Simulation summary

Q: What does GGA-PBE give for B substituting for N (next to 2 Nb and 4 Ti) in Ti2Nb2CN3 (I4/mmm) (1 in 12)?
A: The DOS within ~0.4 eV of EF is 0.396 states/eV per atom.

Task: estimate the LAK result for TaVN₂ (Cm, monoclinic) (remark: doubtful).
Answer: DOS within ~0.4 eV of EF 0.208 states/eV per atom

Task: estimate the rev-vdW-DF2 result for Au substituting for Hg (Au(Hg)) in HgTl₂C₂ (P3̄m1, trigonal) (25% Au doping).
Answer: DOS within ~0.4 eV of EF 0.529 states/eV per atom

Task: estimate the RPBE result for Al substituting for Co (Al(Co)) in CoNiGe₂Si₂ (R3m, rhombohedral) (1/4 substitution).
Answer: DOS within ~0.4 eV of EF 0.375 states/eV per atom

Task: estimate the GGA-PBEsol result for Mn substituting for Fe (Mn(Fe)) in VFe₂Al (Fm3̄m, cubic) (1/16 substitution).
Answer: DOS within ~0.4 eV of EF 0.364 states/eV per atom

Task: estimate the GGA-PBE result for Sc₃CdC (Pm3̄m, cubic) (remark: doubtful).
Answer: DOS within ~0.4 eV of EF 0.885 states/eV per atom

Q: What does GGA-PBEsol give for Pd substituting for Ni (Pd(Ni)) (next to 2 Ge, 4 Ni and 4 Si) in PtNi₃GeSi₃ (Pm, monoclinic) (8.33% Pd doping)?
A: The DOS within ~0.4 eV of EF is 0.299 states/eV per atom.

Q: What does GGA-PBE give for B2 cobalt monoaluminide (Pm3̄m, cubic) (remark: doubtful)?
A: The DOS within ~0.4 eV of EF is 0.449 states/eV per atom.